Calculated properties

RPBE//rev-vdW-DF2 gives Mo(110) with adsorbed HCOO (remark: the same calculation in rev-vdW-DF2 missed its lab check) an energy of formation from H2O(g), CH4(g) and H2(g) of 0.98 eV. HSE06 (relaxed in HSE06) gives interstitial O in amorphous In-Ga-Zn-O with an In:Ga:Zn atomic ratio of 2:1:3 (at a site where it rests at charge 0 as a peroxide ion, with O bonded to Ga at 1.91 Å, In at 2.38 Å, and O bonded to Zn at 2.01 Å, Zn at 2.02 Å, Zn at 2.15 Å, Fermi level at the conduction band minimum, against ½O2) (remark: a learned potential made the glass; not checked against measurements, and a related check on crystals missed; one site in one model) a defect formation energy, q = 0 of 0.95 eV. DD-PBE0 predicts that F on O's site in amorphous Ga-Zn oxide (Ga:Zn = 1:5) (at an O site originally bonded to Zn at 1.90 Å, Zn at 1.95 Å, Zn at 1.99 Å, Zn at 2.06 Å, Fermi level at the conduction band minimum, against ½F2 and ½O2) (remark: a learned potential made the glass; not checked against measurements; one site in one model; includes a lasting rearrangement of the glass) has a defect formation energy, q = -1 of -0.05 eV. rev-vdW-DF2 predicts that adsorbed Hf(NH2)Cl2 on Hf/N-terminated HfN(100) (remark: this method missed its lab check) has a formation energy (reference phases: Hf(s), HCl(g), NH3(g), H2(g)) of -5.83 eV.